DFT results

Calculations on a H interstitial defect paired with a substitutional La impurity at the Zr site in monoclinic zirconium dioxide [P21/c, no. 14] (charge -1, spin 1/2, about C1 symmetry, nucleus: Zr with 7 O at 2.09 to 2.27 Å, 3.32 Å from the atom with the most spin) with HSE06 (remark: not checked against measurements; this charge is never the stable one; the sign means little, as η is near 1) yield a C_Q(⁹¹Zr) of -18.6 MHz and an EFG asymmetry (V_xx − V_yy)/V_zz of 0.92.